Relaxed structures from a DFT study of interstitial O near the interface of amorphous HfO2 on amorphous Al2O3

They can include metastable forms and reference structures, such as a clean host or a free molecule. Learned potentials proposed many of the starting structures, and made any amorphous part.

A periodic cell (Al52Hf40O159, charge +1, net moment 1 μB), relaxed in r2SCAN:
251
Lattice="11 0 0 0 11 0 0 0 23.3476" pbc="T T T"
Al 7.794 5.74 0
Al 3.31 7.176 0.008
O 0.761 4.532 0.153
Hf 0.055 6.569 0.242
Hf 1.196 9.515 0.338
Hf 4.698 2.311 0.444
O 2.422 0.182 0.537
O 9.675 3.096 0.514
O 3.76 5.469 0.521
O 7.13 7.261 0.646
Hf 8.175 1.86 0.808
Hf 4.523 10 0.971
O 10.068 8.253 1.148
Hf 8.074 8.953 1.075
O 1.753 7.615 1.157
O 4.428 7.842 1.318
O 8.604 10.997 1.473
O 7.484 4.974 1.595
O 0.991 1.95 1.68
Hf 5.361 5.837 1.843
O 6.325 9.836 1.793
O 4.407 1.171 2.017
O 5.065 3.776 1.956
O 10.187 5.66 2.017
Hf 0.074 3.783 2.149
O 0.899 9.865 2.358
O 7.065 1.779 2.625
O 3.453 9.95 2.659
Hf 2.349 0.733 2.753
O 1.652 4.417 3.036
Hf 2.896 8.013 3.058
Hf 10.669 8.339 3.147
O 8.452 9.041 3.163
Hf 8.44 5.274 3.329
O 3.91 6.298 3.315
Hf 7.397 10.903 3.353
O 9.55 3.496 3.545
O 6.599 6.468 3.501
Hf 5.28 2.645 3.657
O 1.186 7.18 3.687
O 3.469 1.847 4.136
O 9.424 6.972 4.192
O 1.251 0.875 4.446
O 7.088 3.989 4.352
O 8.959 0.581 4.497
O 4.502 4.242 4.6
Hf 2.593 5.182 4.59
Hf 7.46 7.948 4.726
O 6.355 9.768 4.712
O 3.194 8.528 4.959
O 10.773 9.17 4.976
Hf 8.381 2.532 5.061
O 6.445 1.587 5.169
Hf 10.755 0.12 5.475
O 1.891 3.535 5.57
Hf 5.715 5.572 5.611
O 7.746 6.074 5.768
O 5.751 7.603 5.854
O 1.301 6.069 6.035
Hf 4.631 9.297 5.993
O 4.167 0.278 6.061
Hf 2.615 1.642 6.084
Hf 10.493 7.198 6.099
O 10.279 2.105 6.211
O 10.029 5.104 6.153
O 8.577 8.627 6.22
O 3.8 5.885 6.43
O 1.402 0.037 6.835
O 8.091 3.192 6.929
O 4.331 2.836 6.978
Hf 0.616 4.144 7.004
Hf 5.649 1.256 7.158
O 0.893 8.219 7.317
O 9.886 10.64 7.404
O 7.722 0.836 7.529
O 6.264 5.033 7.51
Hf 8.399 5.129 7.502
Hf 2.551 6.968 7.611
Hf 7.912 9.846 7.581
O 5.868 10.134 7.664
O 1.584 2.45 7.833
O 3.691 8.712 7.826
O 9.555 6.951 7.888
Hf 9.414 1.821 8.099
Hf 0.613 9.949 8.341
O 1.478 5.367 8.393
O 10.055 3.827 8.45
O 3.839 0.815 8.62
Hf 4.871 4.032 8.574
O 5.992 2.375 8.909
O 4.09 5.902 9.225
O 10.959 0.831 9.387
O 8.404 9.258 9.375
Hf 4.283 9.976 9.372
Hf 2.199 1.669 9.586
O 8.366 5.49 9.579
O 3.198 3.512 9.684
O 2.104 10.366 9.72
Hf 9.396 7.355 9.883
O 10.99 8.676 9.918
O 2.273 7.336 9.95
O 5.791 8.478 9.974
O 8.858 2.216 10.052
Hf 2.199 5.219 10.246
O 5.878 10.984 10.352
O 0.799 3.776 10.536
Hf 9.576 4.073 10.539
O 5.632 3.998 10.795
Hf 4.471 7.189 10.76
Hf 5.611 1.923 10.87
O 10.574 6.052 10.982
Hf 7.227 9.64 11.033
O 3.733 1.471 11.219
O 3.646 9.024 11.206
Hf 10.185 0.894 11.324
Hf 1.536 8.973 11.294
O 8.258 7.835 11.492
O 1.297 1.442 11.577
O 8.243 0.276 11.775
O 3.26 5.952 11.963
O 5.995 6.512 12.045
O 8.227 4.549 12.126
Al 6.478 4.8 12.068
O 10.973 10.134 12.086
O 10.218 2.782 12.178
Al 0.956 3.16 12.204
Al 2.765 1.165 12.701
O 6.46 2.055 12.72
Al 0.014 6.222 12.655
O 1.197 7.499 12.809
Al 7.222 7.454 12.941
O 0.954 4.806 13.047
O 6.697 9.186 12.969
O 2.115 10.437 13.209
Al 8.088 1.251 13.36
O 2.302 2.83 13.373
Al 2.705 6.652 13.495
O 4.252 0.598 13.63
O 9.822 0.72 13.667
O 9.665 5.916 13.786
O 6.516 4.602 13.885
Al 0.322 10.641 13.877
Al 8.342 4.431 14.003
O 8.686 6.969 13.974
O 3.516 8.177 13.995
Al 5.613 1.5 14.198
O 8.588 2.729 14.32
Al 3.547 10.024 14.273
O 4.342 5.774 14.514
O 6.986 0.423 14.562
Al 1.62 4.022 14.663
Al 6.751 9.655 14.703
O 6.536 7.439 14.765
O 0.859 1.179 14.891
Al 10.232 2.096 14.891
O 2.226 5.802 15.069
Al 4.788 7.597 15.088
O 10.882 3.803 15.25
Al 5.399 4.49 15.22
O 10.805 9.596 15.209
O 5.08 9.515 15.352
O 5.239 2.707 15.46
O 8.176 9.181 15.637
O 8.399 5.124 15.771
Al 8.198 7.309 15.813
O 3.053 10.832 15.789
O 2.454 3.18 15.998
Al 2.168 1.34 16.058
O 9.662 1.208 16.319
O 9.951 7.055 16.293
Al 10.255 5.182 16.377
Al 9.287 10.408 16.367
Al 0.024 8.436 16.536
O 4.204 7.262 16.714
O 5.838 4.879 16.907
Al 2.382 6.289 16.876
Al 4.295 10.303 17.034
Al 5.544 2.323 17.246
O 0.797 5.466 17.243
O 1.609 7.916 17.168
Al 7.642 4.689 17.34
O 7.264 2.854 17.389
O 7.331 7.114 17.428
O 5.359 0.643 17.486
O 8.005 0.003 17.606
Al 8.548 1.668 17.572
O 10.332 9.7 17.639
O 2.512 1.546 17.758
Al 2.562 3.378 17.801
Al 5.596 7.571 17.804
O 9.624 4.415 17.919
O 3.218 5.143 17.965
O 5.465 9.277 17.993
O 2.917 10.082 18.213
O 4.442 3.129 18.445
Al 4.934 4.94 18.513
Al 6.76 10.323 18.628
Al 2.087 8.666 18.706
O 1.164 3.537 18.92
Al 0.18 5.046 18.966
O 9.163 2.073 19.144
O 7.629 5.135 19.074
O 5.326 6.567 19.181
Al 7.995 7.013 19.242
Al 10.675 10.388 19.241
Al 2.668 0.517 19.277
O 7.582 8.902 19.438
O 0.837 0.652 19.55
O 9.71 6.93 19.489
Al 8.837 3.862 19.596
O 0.666 9.007 19.695
O 1.121 6.277 19.901
O 3.066 7.93 19.936
O 6.693 0.456 20.09
Al 0.971 2.327 20.2
O 2.729 2.01 20.301
O 5.357 4.444 20.3
Al 3.969 3.212 20.425
O 9.433 10.788 20.396
Al 8.263 1.291 20.529
O 10.297 4.249 20.534
Al 10.991 7.56 20.453
O 3.782 10.664 20.536
Al 2.686 6.32 20.761
O 7.846 3.061 20.861
Al 5.74 6.12 20.999
O 7.268 7.028 20.979
O 2.973 4.547 21.116
Al 3.984 8.904 21.14
Al 7.249 8.773 21.165
Al 5.287 0.327 21.266
O 5.072 2.258 21.439
O 5.662 9.404 21.546
Al 6.397 3.511 21.655
O 4.329 6.987 21.714
O 0.474 2.43 21.917
Al 9.539 10.648 22.143
O 0.061 8.091 22.163
O 8.475 1.034 22.312
Al 10.383 3.892 22.352
O 6.415 5.128 22.414
O 1.937 6.367 22.406
O 8.38 9.327 22.426
O 9.45 5.553 22.718
O 3.115 8.987 22.772
Al 2.508 4.585 22.898
O 0.08 10.968 22.889
O 5.178 0.417 23.046
O 2.831 2.821 23.229
Al 1.352 1.572 23.285
O 6.628 2.754 23.309

A periodic cell (Al52Hf40O159, charge +1, net moment 1 μB), relaxed in r2SCAN:
251
Lattice="11 0 0 0 11 0 0 0 23.3476" pbc="T T T"
Al 7.814 5.724 0.021
Al 3.344 7.177 0.017
O 0.788 4.531 0.16
Hf 0.08 6.566 0.271
Hf 1.217 9.517 0.345
O 2.439 0.182 0.534
Hf 4.71 2.305 0.451
O 9.688 3.089 0.521
O 3.799 5.463 0.514
O 7.152 7.26 0.617
Hf 8.184 1.853 0.818
Hf 4.536 10.003 0.983
Hf 8.087 8.947 1.082
O 1.778 7.619 1.157
O 10.076 8.24 1.16
O 4.449 7.838 1.331
O 8.622 10.989 1.462
O 7.488 4.969 1.608
O 1.012 1.952 1.686
O 6.34 9.835 1.794
Hf 5.366 5.825 1.871
O 4.421 1.155 2.015
O 5.07 3.763 1.964
O 10.2 5.644 2.02
Hf 0.089 3.778 2.17
O 0.9 9.873 2.354
O 7.07 1.768 2.615
O 3.453 9.943 2.661
Hf 2.359 0.73 2.766
O 1.662 4.421 3.051
Hf 2.905 8.004 3.07
Hf 10.671 8.358 3.165
O 8.457 9.04 3.167
O 3.913 6.285 3.323
Hf 8.449 5.268 3.352
Hf 7.401 10.898 3.37
O 6.61 6.467 3.501
O 9.562 3.489 3.555
Hf 5.294 2.635 3.67
O 1.184 7.192 3.684
O 3.481 1.842 4.139
O 9.433 6.969 4.191
O 7.097 3.973 4.351
O 8.972 0.57 4.493
O 1.264 0.867 4.453
O 4.519 4.237 4.608
Hf 2.61 5.167 4.616
Hf 7.468 7.94 4.734
O 6.362 9.755 4.716
O 3.206 8.517 4.962
O 10.779 9.169 4.994
Hf 8.392 2.518 5.07
O 6.459 1.563 5.157
Hf 10.768 0.118 5.493
O 1.901 3.522 5.577
Hf 5.727 5.561 5.634
O 7.758 6.052 5.757
O 5.761 7.59 5.862
O 1.318 6.062 6.045
Hf 4.637 9.285 6.01
O 4.175 0.265 6.059
Hf 2.628 1.632 6.104
Hf 10.507 7.191 6.112
O 10.281 2.095 6.21
O 10.044 5.098 6.155
O 8.585 8.611 6.225
O 3.813 5.865 6.456
O 1.407 0.026 6.844
O 8.093 3.184 6.927
O 4.341 2.826 6.975
Hf 0.626 4.135 7.017
Hf 5.652 1.242 7.172
O 0.903 8.205 7.33
O 9.89 10.628 7.41
O 7.725 0.826 7.524
O 6.279 5.031 7.526
Hf 8.415 5.118 7.511
Hf 2.558 6.953 7.645
Hf 7.919 9.835 7.584
O 5.876 10.121 7.665
O 1.588 2.438 7.835
O 3.693 8.703 7.83
O 9.564 6.941 7.893
Hf 9.416 1.807 8.104
O 10.058 3.815 8.444
O 1.479 5.351 8.409
Hf 0.619 9.934 8.361
O 3.841 0.805 8.616
Hf 4.872 4.033 8.584
O 5.992 2.37 8.906
O 4.087 5.894 9.247
O 10.955 0.816 9.386
O 8.398 9.24 9.376
Hf 4.271 9.962 9.388
Hf 2.193 1.659 9.597
O 8.379 5.476 9.581
O 3.203 3.501 9.688
O 2.107 10.358 9.724
Hf 9.403 7.339 9.897
O 10.989 8.667 9.93
O 8.851 2.204 10.04
O 2.272 7.322 9.954
O 5.769 8.466 9.985
Hf 2.19 5.2 10.277
O 5.869 10.978 10.347
O 0.803 3.723 10.523
Hf 9.588 4.053 10.542
O 5.643 3.994 10.788
Hf 4.453 7.173 10.798
Hf 5.596 1.917 10.863
O 10.589 6.033 10.984
Hf 7.21 9.623 11.028
O 3.719 1.463 11.22
O 3.636 9.018 11.221
Hf 10.172 0.856 11.319
Hf 1.533 8.939 11.333
O 8.264 7.831 11.501
O 1.288 1.403 11.578
O 8.23 0.26 11.765
O 3.235 5.927 11.983
O 6.009 6.504 12.038
O 8.249 4.539 12.111
Al 6.494 4.793 12.062
O 10.957 10.11 12.099
O 10.202 2.731 12.17
Al 0.942 3.112 12.201
Al 2.755 1.149 12.707
O 6.449 2.044 12.703
Al 0.032 6.21 12.668
O 1.221 7.474 12.8
Al 7.218 7.453 12.945
O 0.884 4.736 13.012
O 6.679 9.183 12.961
O 2.096 10.429 13.223
Al 8.069 1.232 13.351
O 2.281 2.809 13.383
O 4.244 0.579 13.62
Al 2.768 6.575 13.608
O 9.79 0.687 13.682
O 9.668 5.913 13.804
O 6.549 4.58 13.87
Al 0.307 10.634 13.878
Al 8.347 4.411 13.982
O 8.668 6.949 13.986
O 3.502 8.189 14.015
Al 5.591 1.504 14.18
O 8.573 2.711 14.309
Al 3.535 10.01 14.285
O 4.319 5.838 14.502
O 6.959 0.426 14.558
Al 1.546 4.062 14.657
Al 6.723 9.651 14.7
O 6.548 7.485 14.781
O 0.824 1.178 14.888
Al 10.203 2.085 14.885
Al 5.315 4.555 15.108
O 1.908 5.841 15.066
Al 4.773 7.527 15.075
O 10.79 9.606 15.225
O 10.819 3.801 15.283
O 5.186 2.739 15.413
O 5.069 9.533 15.38
O 8.173 9.211 15.623
O 8.402 5.098 15.776
Al 8.171 7.366 15.801
O 3.036 10.851 15.786
Al 2.142 1.354 16.038
O 2.382 3.202 15.995
O 9.643 1.219 16.328
Al 10.225 5.237 16.333
O 9.906 7.083 16.307
Al 9.29 10.419 16.349
Al 0.006 8.449 16.542
O 4.197 7.302 16.729
Al 2.252 6.262 16.802
O 5.785 4.888 16.852
Al 4.296 10.294 17.01
Al 5.469 2.338 17.187
Al 7.529 4.623 17.228
O 1.573 7.906 17.177
O 0.677 5.481 17.332
O 7.208 2.835 17.364
O 7.328 7.159 17.44
O 5.313 0.667 17.485
Al 8.492 1.647 17.55
O 7.972 10.994 17.579
O 2.463 1.558 17.748
O 10.313 9.713 17.65
Al 2.487 3.384 17.789
Al 5.574 7.597 17.794
O 3.129 5.158 17.91
O 9.559 4.429 17.982
O 5.463 9.296 18.041
O 2.918 10.08 18.2
O 4.389 3.163 18.408
Al 4.833 4.971 18.424
Al 6.76 10.335 18.635
Al 2.106 8.655 18.692
O 1.11 3.55 18.949
O 7.77 5.11 18.964
O 9.143 2.04 19.117
Al 0.168 5.108 19.052
O 5.32 6.537 19.142
Al 8.069 7.139 19.177
Al 10.693 10.395 19.245
Al 2.683 0.519 19.255
O 7.661 8.955 19.441
O 9.769 6.908 19.48
O 0.859 0.649 19.573
Al 8.876 3.772 19.628
O 0.684 9.01 19.69
O 3.089 7.938 19.934
O 1.151 6.287 19.963
O 6.697 0.464 20.084
Al 1.01 2.316 20.216
O 5.451 4.428 20.222
O 2.763 2.026 20.271
Al 4.019 3.216 20.378
O 9.461 10.798 20.412
Al 8.269 1.258 20.535
Al 0.028 7.58 20.48
O 3.791 10.673 20.532
O 10.28 4.265 20.565
Al 2.733 6.337 20.779
O 7.857 3.036 20.86
O 7.285 7.021 20.866
Al 5.761 6.109 20.96
O 3.056 4.561 21.1
Al 4.003 8.917 21.134
Al 7.273 8.764 21.161
Al 5.295 0.334 21.262
O 5.09 2.267 21.428
O 5.688 9.403 21.514
Al 6.415 3.504 21.658
O 4.367 6.986 21.701
O 0.497 2.439 21.921
O 0.093 8.099 22.183
Al 9.552 10.646 22.164
O 8.471 1.022 22.317
Al 10.404 3.898 22.381
O 6.466 5.135 22.371
O 1.977 6.359 22.418
O 8.403 9.309 22.421
O 9.472 5.558 22.735
O 3.149 8.983 22.773
Al 2.541 4.585 22.892
O 0.096 10.974 22.898
O 5.19 0.412 23.039
O 2.849 2.82 23.221
Al 1.368 1.572 23.294
O 6.639 2.76 23.31

A periodic cell (Al52Hf40O159), relaxed in r2SCAN:
251
Lattice="11 0 0 0 11 0 0 0 23.3476" pbc="T T T"
Al 3.313 7.173 0.009
O 0.757 4.531 0.151
Hf 0.054 6.57 0.24
Hf 1.194 9.515 0.342
Hf 4.696 2.313 0.441
O 2.418 0.184 0.535
O 9.671 3.096 0.514
O 3.759 5.465 0.526
O 7.126 7.267 0.637
Hf 8.17 1.86 0.806
Hf 4.523 10.001 0.965
Hf 8.074 8.953 1.084
O 1.749 7.617 1.163
O 10.066 8.25 1.151
O 4.429 7.838 1.319
O 8.601 10.997 1.474
O 7.484 4.979 1.589
O 0.99 1.951 1.684
Hf 5.361 5.833 1.845
O 6.323 9.837 1.795
O 4.405 1.17 2.012
O 5.067 3.774 1.959
O 10.194 5.663 2.021
Hf 0.076 3.786 2.151
O 0.894 9.863 2.36
O 7.061 1.776 2.62
O 3.448 9.948 2.646
Hf 2.351 0.734 2.756
O 1.649 4.416 3.049
Hf 2.901 8.009 3.057
Hf 10.674 8.326 3.151
O 8.452 9.039 3.166
Hf 8.437 5.272 3.329
O 3.911 6.293 3.317
Hf 7.396 10.904 3.362
O 9.55 3.494 3.541
O 6.603 6.468 3.496
Hf 5.283 2.644 3.663
O 1.195 7.173 3.697
O 3.473 1.846 4.138
O 9.425 6.966 4.193
O 7.091 3.982 4.348
O 1.257 0.869 4.449
O 8.963 0.573 4.494
O 4.506 4.243 4.606
Hf 2.596 5.182 4.604
Hf 7.462 7.942 4.73
O 6.357 9.761 4.713
O 3.205 8.541 4.945
O 10.777 9.16 4.977
Hf 8.386 2.525 5.063
O 6.45 1.577 5.162
Hf 10.763 0.112 5.484
O 1.899 3.533 5.577
Hf 5.718 5.565 5.632
O 7.747 6.064 5.768
O 5.753 7.596 5.854
Hf 4.634 9.294 6.003
O 4.172 0.275 6.061
Hf 2.621 1.638 6.098
O 1.312 6.066 6.053
Hf 10.504 7.197 6.11
O 10.277 2.094 6.202
O 10.042 5.104 6.155
O 8.58 8.62 6.221
O 3.806 5.884 6.447
O 1.404 0.03 6.837
O 8.093 3.19 6.922
O 4.34 2.836 6.984
Hf 0.629 4.145 7.02
Hf 5.65 1.252 7.174
O 0.904 8.213 7.329
O 9.892 10.63 7.404
O 7.727 0.833 7.524
O 6.272 5.034 7.525
Hf 8.412 5.124 7.508
Hf 7.919 9.841 7.584
Hf 2.557 6.958 7.651
O 5.876 10.129 7.661
O 1.588 2.443 7.835
O 3.693 8.709 7.825
O 9.564 6.95 7.89
Hf 9.421 1.811 8.1
O 10.06 3.818 8.439
O 1.486 5.353 8.414
Hf 0.622 9.943 8.363
O 3.845 0.812 8.616
Hf 4.878 4.033 8.599
O 5.998 2.37 8.914
O 4.093 5.898 9.248
O 10.957 0.818 9.384
O 8.406 9.249 9.373
Hf 4.277 9.968 9.385
Hf 2.198 1.669 9.601
O 8.385 5.483 9.576
O 3.206 3.51 9.697
O 2.113 10.366 9.72
Hf 9.412 7.344 9.898
O 10.997 8.674 9.93
O 8.855 2.209 10.035
O 2.277 7.327 9.951
O 5.779 8.473 9.975
Hf 2.189 5.209 10.29
O 5.874 10.981 10.346
O 0.81 3.72 10.514
Hf 9.594 4.056 10.544
O 5.654 3.996 10.792
Hf 4.468 7.177 10.796
Hf 5.609 1.918 10.878
O 10.606 6.038 10.977
Hf 7.218 9.627 11.029
O 3.73 1.466 11.222
O 3.647 9.023 11.213
Hf 10.178 0.86 11.325
Hf 1.543 8.947 11.34
O 8.272 7.836 11.493
O 1.297 1.406 11.574
O 8.233 0.268 11.762
O 3.258 5.934 11.981
O 6.028 6.513 12.026
O 8.264 4.535 12.103
Al 6.512 4.8 12.065
O 10.967 10.114 12.098
O 10.212 2.737 12.161
Al 0.95 3.116 12.199
Al 2.765 1.155 12.713
O 6.456 2.047 12.714
Al 0.046 6.217 12.668
O 1.239 7.479 12.79
O 0.911 4.747 12.989
Al 7.232 7.459 12.954
O 6.697 9.192 12.958
O 2.11 10.431 13.212
Al 8.077 1.239 13.358
O 2.285 2.811 13.379
O 4.25 0.595 13.634
Al 2.803 6.573 13.614
O 9.805 0.698 13.668
O 9.668 5.925 13.777
O 6.575 4.607 13.864
Al 0.318 10.637 13.884
Al 8.366 4.425 14.003
O 8.706 6.992 13.975
O 3.519 8.195 14.007
Al 5.603 1.513 14.206
O 8.584 2.717 14.306
Al 3.546 10.015 14.288
O 4.357 5.855 14.507
O 6.974 0.423 14.558
Al 1.561 4.068 14.659
Al 6.74 9.645 14.709
O 6.564 7.497 14.771
O 0.834 1.174 14.891
Al 10.214 2.089 14.889
Al 5.372 4.59 15.139
O 1.945 5.838 15.055
Al 4.791 7.545 15.083
O 10.833 3.8 15.249
O 10.799 9.597 15.214
O 5.216 2.777 15.404
O 5.079 9.541 15.369
O 8.182 9.203 15.641
O 8.393 5.136 15.773
Al 8.193 7.33 15.816
O 3.024 10.838 15.785
Al 2.15 1.353 16.048
O 2.396 3.196 15.992
O 9.64 1.214 16.322
O 9.931 7.062 16.312
Al 10.232 5.182 16.389
Al 9.285 10.418 16.366
Al 0.011 8.436 16.532
O 4.214 7.326 16.733
Al 2.276 6.262 16.807
O 5.822 4.888 16.88
Al 4.306 10.319 17.008
Al 5.502 2.389 17.185
O 1.587 7.911 17.165
Al 7.617 4.684 17.327
O 0.73 5.462 17.311
O 5.296 0.716 17.403
O 7.237 2.861 17.381
O 7.323 7.149 17.439
O 7.995 0.005 17.616
Al 8.516 1.675 17.567
O 10.324 9.708 17.64
O 2.465 1.561 17.756
Al 2.518 3.398 17.787
Al 5.587 7.618 17.808
O 9.583 4.385 17.92
O 3.176 5.17 17.916
O 5.483 9.33 18.028
O 2.927 10.081 18.204
O 4.399 3.165 18.427
Al 4.889 4.981 18.462
Al 2.098 8.659 18.685
Al 6.813 10.293 18.671
O 1.152 3.544 18.955
Al 0.148 5.048 18.999
O 9.141 2.065 19.14
O 7.612 5.144 19.066
O 5.311 6.586 19.177
Al 7.994 7.001 19.238
Al 10.679 10.385 19.24
Al 2.671 0.517 19.257
O 9.71 6.909 19.501
O 7.615 8.889 19.473
O 0.843 0.641 19.566
Al 8.812 3.857 19.58
O 0.668 8.999 19.681
O 1.107 6.264 19.94
O 3.053 7.931 19.943
O 6.694 0.448 20.097
Al 0.986 2.313 20.206
O 2.74 2.001 20.3
O 5.351 4.45 20.278
Al 3.97 3.22 20.39
O 9.437 10.789 20.398
Al 8.26 1.293 20.529
O 10.258 4.25 20.543
Al 10.992 7.563 20.451
O 3.78 10.659 20.536
Al 2.68 6.32 20.765
O 7.83 3.058 20.856
Al 5.728 6.114 20.98
O 7.263 7.011 20.988
O 2.977 4.546 21.118
Al 3.98 8.904 21.137
Al 7.247 8.751 21.191
Al 5.279 0.33 21.26
O 5.064 2.263 21.428
Al 6.381 3.514 21.643
O 5.661 9.397 21.553
O 4.325 6.986 21.715
O 0.474 2.432 21.918
Al 9.538 10.647 22.143
O 0.064 8.098 22.165
O 8.475 1.034 22.312
Al 10.374 3.892 22.349
O 6.397 5.125 22.412
O 1.939 6.366 22.417
O 8.383 9.325 22.435
O 9.445 5.559 22.726
O 3.116 8.986 22.777
Al 2.507 4.584 22.895
O 0.075 10.97 22.896
O 5.175 0.42 23.041
O 2.826 2.821 23.236
Al 1.349 1.574 23.288
O 6.624 2.753 23.302
Al 7.781 5.745 23.334
